CdNiMn$_2$ (P4/mmm, No. 123) by vdW-DF2 => average DOS within approximately ±0.2 eV of the Fermi level 0.770 states/eV per atom, average v$_F$ 3.542 10⁵ m/s, spin polarisation in the vicinity of the Fermi level -52.38 %, largest atomic spin magnetic moment 3.614 Bohr magnetons
Hf$_2$InAuO$_6$ (P4/mmm, No. 123) by LDA+U (remark: doubtful) => average DOS within approximately ±0.2 eV of the Fermi level 0.264 states/eV per atom
PtHfSe$_3$Te (P3m1, No. 156), +2% (0001) biaxial strain by TPSS => average DOS within approximately ±0.2 eV of the Fermi level 0.201 states/eV per atom
Ge$_5$C (I$\bar{4}$m2, No. 119) by DFT (PBE) => average DOS within approximately ±0.2 eV of the Fermi level 0.110 states/eV per atom
Ni$_3$FeB$_4$ (Cm, No. 8), +2.25% [010]/[001] shear strain by DFT (PBEsol) => average DOS within approximately ±0.2 eV of the Fermi level 0.389 states/eV per atom, spin polarisation in the vicinity of the Fermi level 19.15 %, largest atomic spin magnetic moment 0.429 Bohr magnetons, strain energy per atom 1.963 meV/atom, shear stress component 3.574 GPa
Ta$_3$Se$_4$ (C2/m, No. 12), keeping the Ta$_3$Te$_4$ lattice by DFT (PBE) => average DOS within approximately ±0.2 eV of the Fermi level 0.475 states/eV per atom
AlBNSb (Cm) by r2SCAN meta-GGA => average DOS within approximately ±0.2 eV of the Fermi level 0.216 states/eV per atom
Fe$_2$LaP$_2$ (I4/mmm, No. 139) by DFT (PBEsol) => average DOS within approximately ±0.2 eV of the Fermi level 0.695 states/eV per atom, Drude ħω_p (rms average over x, y and z) 4.057 eV, ω$_p$ (basal plane) 3.552 eV, intraband plasma energy for polarisation parallel to the c axis 4.914 eV, directionally averaged resistivity–mean free path product 11.29 10⁻¹⁶ Ω m², basal-plane ρλ 14.46 10⁻¹⁶ Ω m²
rock-salt SnAs (Fm$\bar{3}$m, No. 225), at p = 4 GPa by PBE+D3(BJ) => average DOS within approximately ±0.2 eV of the Fermi level 0.297 states/eV per atom, average v$_F$ 15.52 10⁵ m/s
HfTaN2 (P-6m2), at 8 GPa by DFT-LDA => average DOS within approximately ±0.2 eV of the Fermi level 0.303 states/eV per atom, average v$_F$ 5.168 10⁵ m/s
IrFeP (Amm2, No. 38), -2% (001) biaxial strain by DFT (PBE) (remark: doubtful) => average DOS within approximately ±0.2 eV of the Fermi level 0.343 states/eV per atom, spin polarisation in the vicinity of the Fermi level -58.69 %
Ni$_2$KSe$_2$ (I4/mmm, No. 139), +0.8% (001) biaxial strain by DFT (PBE) => average DOS within approximately ±0.2 eV of the Fermi level 1.200 states/eV per atom, strain energy per atom 0.489 meV/atom, average in-plane normal stress (+ tensile, − compressive) 0.441 GPa
ZnIrTaZr (P4mm, No. 99) by rSCAN => average DOS within approximately ±0.2 eV of the Fermi level 0.762 states/eV per atom, average v$_F$ 3.706 10⁵ m/s
MoWN$_2$ (P$\bar{6}$m2, No. 187) by optB88-vdW => average DOS within approximately ±0.2 eV of the Fermi level 0.428 states/eV per atom
RuHf$_3$N$_4$ (R$\bar{3}$m, No. 166), keeping the Hf$_3$NbN$_4$ lattice by rVV10 => average DOS within approximately ±0.2 eV of the Fermi level 0.212 states/eV per atom
B2 PtTi, at p = 9 GPa by DFT (PBEsol) => average DOS within approximately ±0.2 eV of the Fermi level 1.344 states/eV per atom, average v$_F$ 4.134 10⁵ m/s